DFT results

formula; case; method; remark; product-state length of the new C-Ni bond [Å]
(10-14) facet of NiCl2; ligand transfer Cl* + Zn(CH3)2 → CH3* + ZnCl(CH3), which hands CH3 to a top Ni atom (originally bonded to 5 Cl), 1.44 nm² cell; r2SCAN+rVV10; "its electronic state is in doubt; the product has a lower form"; 1.96